DFT results

compound, symmetry, functional, formation energy from the elements [eV per atom]
Ba3O9SnTi2, Cmmm, SevenNet-0 (machine-learned potential), -2.83